Task: estimate the r²SCAN+rVV10 result for a single In adatom at a B step (with a triangular microfacet) of Cu(111) (remark: this method missed its lab check on barriers).
Answer: terrace hopping barrier, upper terrace 0.036 eV, diffusion barrier for hopping along the lower step edge 0.245 eV, step-down diffusion barrier via the hopping mechanism, relative to the upper-edge site 0.307 eV, Ehrlich–Schwoebel barrier for hopping (step-descent saddle energy minus terrace saddle energy) 0.281 eV, interlayer diffusion barrier by the exchange (push-out) mechanism, from the upper step edge 0.211 eV and E_ES (exchange), descent saddle relative to terrace saddle 0.186 eV